First-principles data

Task: estimate the DFT-PBEsol result for neutral antisite Fe on the Mn sublattice (4-fold site) in iron manganese sulfide FeMn$_2$S$_4$ (Cm, no. 8) (cell size N$_{atoms}$ = 28).
Answer: density of states within about 0.4 eV of the Fermi level 0.728 states/eV per atom, spin polarisation near the Fermi level 20.80 %, net spin moment of the cell 0.961 μB and largest spin moment on one atom 3.423 μB

Q: What does DFT-HSE06 give for the titanium zirconium molybdenum carbide Ti$_2$ZrMoC$_4$ (R3m, no. 160)?
A: The density of states within about 0.4 eV of the Fermi level is 0.192 states/eV per atom.

Q: What does DFT-HSE06 give for a substitutional Fe impurity at the Rh site (13-fold site) in MoRh$_3$Al$_2$ intermetallic (P4/mmm, no. 123) (1 out of 12)?
A: The density of states within about 0.4 eV of the Fermi level is 0.211 states/eV per atom.

Task: estimate the DFT-PBEsol result for a neutral H interstitial in RhZn15 (P312) (48-atom cell).
Answer: density of states within about 0.4 eV of the Fermi level 0.223 states/eV per atom

Task: estimate the rev-vdW-DF2 result for the yttrium silicide Y$_5$Si$_3$ (P6$_3$/mcm, no. 193).
Answer: density of states within about 0.4 eV of the Fermi level 0.655 states/eV per atom

Q: What does vdW-DF3-opt2 give for a substitutional Sb impurity at the Sn site (site 3 of 3) in tin germanide Sn$_3$Ge$_5$ (Cm, no. 8) (1 out of 12)?
A: The density of states within about 0.4 eV of the Fermi level is 0.189 states/eV per atom.

Q: What does DFT-PBEsol give for a neutral vacancy on the La sublattice in lanthanum nickel gold arsenide La$_2$Ni$_3$AuAs$_4$ (P$\bar{4}$m2, no. 115) (cell size N$_{atoms}$ = 30)?
A: The density of states within about 0.4 eV of the Fermi level is 0.482 states/eV per atom.

Task: estimate the SOGGA11 result for neutral antisite Sn on the Pt sublattice (next to 3 Lu and 6 Sn) in LuPtSn intermetallic (P31m, no. 157) (cell size N$_{atoms}$ = 27).
Answer: density of states within about 0.4 eV of the Fermi level 0.309 states/eV per atom

Task: estimate the DFT-PBEsol result for Nb4NiPdS8 (P-1).
Answer: density of states within about 0.4 eV of the Fermi level 0.597 states/eV per atom, shear modulus (Hill average) 51.20 GPa, Young's modulus (Hill average) 133.4 GPa, highest zone-centre vibration of the computed cell 401.8 cm⁻¹, energy of mixing from Nb2PdS4 and Nb2NiS4 in the C2/m structure 8.435 meV/atom and Poisson's ratio (Hill average) 0.303

Q: What does GAM give for a substitutional Sc impurity at the Ti site in TiNb$_2$Pt intermetallic (P4$_2$/mmc, no. 131) (1 out of 8)?
A: The density of states within about 0.4 eV of the Fermi level is 0.953 states/eV per atom.

Q: What does rVV10 give for a substitutional Bi impurity at the Hf site in hafnium vanadium sulfide HfVS$_4$ (P$\bar{3}$m1, no. 164) (1 out of 6)?
A: The density of states within about 0.4 eV of the Fermi level is 0.519 states/eV per atom, the spin polarisation near the Fermi level is 68.81 %, the net spin moment of the cell is 6.077 μB and the largest spin moment on one atom is 1.161 μB.

Task: estimate the DFT-HSE06 result for TaCrGa (C2/m).
Answer: density of states within about 0.4 eV of the Fermi level 0.387 states/eV per atom